- Pb2SnSe3 (P-3m1): GGA-PBEsol theoretical occupied-unoccupied gap 0.036 eV
- ordered Ge0.125Si0.875 (R3m), substitutional In impurity at the Si site (In_Si) (site 1 of 7), 1 in 28: GGA-PBEsol (remark: doubtful: the moment doesn't fit the electron count, so bands are partly filled on this k-mesh) theoretical occupied-unoccupied gap 0.000 eV
- ordered InP0.25As0.75 (Cmm2): GGA-PBE theoretical occupied-unoccupied gap 0.000 eV
- NiPS3 (C2/m), neutral S-on-Ni antisite, 30-atom cell: rVV10 theoretical occupied-unoccupied gap 0.151 eV
- InScSe3 (P63/mmc): GGA-PBEsol theoretical occupied-unoccupied gap 0.146 eV
- L12 Pd3Sn (Pm-3m): r²SCAN theoretical occupied-unoccupied gap 0.000 eV
- MoSSe (P-3m1), N substituting for Se, under -3% of biaxial strain in the (0001) plane (on the ordered crystal's own axes), 25% N: PBE+D3(BJ) theoretical occupied-unoccupied gap 0.000 eV
- ordered Ge1.5Si1.5N4 (R3), substitutional C impurity at the N site (C_N) (next to 3 Si), 1 in 16: HSE06@PBE theoretical occupied-unoccupied gap 2.205 eV, net μ_spin per cell 1 μB, maximum spin magnetic moment on a single atom 0.218 μB
- ordered PbTe0.5S0.5 (R-3m), substitutional B impurity at the S site (B_S), 1 in 7: GGA-PBE theoretical occupied-unoccupied gap 0.000 eV
- B20 CoGe (P213), neutral Co vacancy, 32-atom cell: GGA-PBE theoretical occupied-unoccupied gap 0.000 eV
- In2Al3Sb5 (P1), neutral Al vacancy (site 3 of 3), 30-atom cell: GGA-PBE theoretical occupied-unoccupied gap 0.000 eV
- Li2Sb2Se3S (P1), neutral Li-on-S antisite, 32-atom cell: GGA-PBEsol theoretical occupied-unoccupied gap 0.000 eV
- Mg2AsBr (R3m), S substituting for As, 25% S: DFT-LDA theoretical occupied-unoccupied gap 0.000 eV
- WMoS2Te2 (P3m1): DFT-LDA theoretical occupied-unoccupied gap 0.000 eV